{"compound": "RbInP2O7", "space_group": "P21/c", "system": "(100) surface, ending in O over O and PO, from the bulk band edges", "method": "hybrid DFT (HSE06)", "ionisation energy [eV]": 8.7}
{"compound": "orthorhombic Al₄BaO₇", "space_group": "Pnma", "system": "small hole polaron", "method": "DFT (r2SCAN)", "EST [eV]": 1.15, "Et − Ev [eV]": 2.72, "strain energy of the distorted lattice [eV]": 1.57, "hopping activation energy Ea [eV]": 0.41}
{"compound": "WN", "space_group": "Pm-3m", "method": "DFT (r2SCAN)", "minimum W–N interatomic distance [Å]": 2.05}
{"compound": "orthorhombic Sr2Si", "space_group": "Pnma", "system": "neutral Sr vacancy, site 4c at 0.15 0.25 0.58, Sr-rich", "method": "DFT (r2SCAN)", "E_f [eV]": 2.3}
{"compound": "rhombohedral CsSbF₆ (caesium hexafluoroantimonate)", "space_group": "R3̄", "system": "Ba substitutional on Cs, at the chemical potential limit most favorable to the defect", "method": "r2SCAN with HSE06 band edges", "defect formation energy ΔHD,q (q = +1, EF = EV) [eV]": -4.95, "defect formation energy ΔHD,q (q = -1, EF = EV) [eV]": 8.04}
{"compound": "orthorhombic Al₂SiO₄F₂(100)", "space_group": "Pnma", "system": "top layer a half layer of O₂F₄, then 2 Al", "method": "DFT (r2SCAN)", "shift of the outer O atoms toward the vacuum, relative to the slab midplane [Å]": -0.10}
{"compound": "β-rhenium(IV) chloride(010)", "space_group": "P2/c", "system": "top layer 2 Cl, then 2 Cl", "method": "r2SCAN+rVV10", "m_loc of the uppermost Re sites [μB]": 1.26}
{"compound": "Cu₂CdSiSe₂S₂", "space_group": "Pmn2₁", "system": "randomly mixed alloy", "method": "DFT (r2SCAN)", "cell volume per atom [A^3/atom]": 21}
{"compound": "triclinic ScPSe₃S", "space_group": "P1̄", "system": "small hole polaron", "method": "r2SCAN+rVV10", "EST [eV]": 0.16, "Et − Ev [eV]": 0.65, "strain energy of the distorted lattice [eV]": 0.49}
{"compound": "Cr2C", "space_group": "Pnnm", "system": "neutral Cr vacancy, Cr-rich", "method": "DFT (r2SCAN)", "defect formation energy (no ionic relaxation) [eV]": 2.48, "Δμ_tot [μB]": 2.9}
{"compound": "orthorhombic ZrCdRbF₇(110)", "space_group": "Cmcm", "system": "top layer a half layer of Rb, then F", "method": "DFT (r2SCAN)", "shift of the outer Rb atoms toward the vacuum, relative to the slab midplane [Å]": -0.31}
{"compound": "rhombohedral Sb₂Te₂S", "space_group": "R3̄m", "method": "r2SCAN+rVV10", "exfoliation energy normalised by in-plane area [meV/Å²]": 19.4, "exfoliation energy [meV per atom]": 58, "ionization potential (IP) of the isolated layer [eV]": 5.13}
{"compound": "Ti0.875Ir0.125O2", "space_group": "Pbca", "system": "random alloy", "method": "DFT (r2SCAN)", "average nearest-neighbor distance d(Ti–O) [Å]": 1.96, "average nearest-neighbor distance d(Ir–O) [Å]": 1.99}
{"compound": "AgZrO(AsO4)", "space_group": "C2/c", "system": "(11-1) surface, ending in O over Zr, from the bulk band edges", "method": "DFT (r2SCAN)", "electron affinity χ [eV]": 4.0}
{"compound": "tetragonal CdAg₂SiTe₄", "space_group": "I4̄2m", "system": "H at an interstitial site", "method": "r2SCAN+rVV10 with HSE06 band edges", "(+/-) level relative to the valence band maximum [eV]": 0.45, "(+/-) level's depth below the conduction band minimum [eV]": 0.66}
{"compound": "monoclinic hafnium dioxide", "space_group": "P2₁/c", "system": "pair made of a La substitutional on Hf and a Ta substitutional on Hf", "method": "PBE0", "(+/0) level relative to the valence band maximum [eV]": 0.97, "(0/-) level relative to the valence band maximum [eV]": 5.15, "(-/2-) level relative to the valence band maximum [eV]": 5.77}